DFT results

We ran PBE on the (11-20) surface of CuPt-ordered InGaSb2 in R3m (6.8 Å film) and found that its EA is 4.43 eV. Experimentally, In2O3 (Ia-3) has an electron affinity of 4.5 eV. When indium sesquioxide(100) in C2/m, No. 12 (11.6 Å film) is calculated with HSE06@PBE, the EA is 5.37 eV. We ran PBE on Al1 Bi1 In1 Sb1(11-20) in R3m, No. 160 (9.2 Å film) and found that its EA is 3.85 eV. When the (11-20) surface of CdZnTe2 in P3m1 (4.5 Å film) is calculated with PBE, the EA is 3.20 eV.